crystal	symmetry	method	result
MnTh2Se5	C2/c	r2SCAN+rVV10	field gradient Vzz (Mn) 2.10 ×10²¹ V/m²; field gradient's asymmetry (Mn) 0.36; quadrupole coupling size (Mn) 16.8 MHz; highest NQR line (Mn) 4.91 MHz; field gradient Vzz (Th) -15.7 ×10²¹ V/m²; field gradient's asymmetry (Th) 0.62
ilmenite-type TiCdO3	-	DFT-r2SCAN	field gradient Vzz (O) 2.47 ×10²¹ V/m²; field gradient's asymmetry (O) 0.89; quadrupole coupling size (O) 1.53 MHz; highest NQR line (O) 0.411 MHz
BiSnMoO6	P42nm	r2SCAN+U	field gradient Vzz (Mo) -5.84 ×10²¹ V/m²; field gradient's asymmetry (Mo) 0.54; quadrupole coupling size (Mo) 3.10 MHz; highest NQR line (Mo) 0.886 MHz
tetragonal Al4Ga3PdLa2	#115	DFT-r2SCAN	field gradient Vzz (La) -4.31 ×10²¹ V/m²; field gradient's asymmetry (La) 0.47; quadrupole coupling size (La) 21.5 MHz; highest NQR line (La) 4.50 MHz; field gradient Vzz (Pd) -5.60 ×10²¹ V/m²; field gradient's asymmetry (Pd) 0.00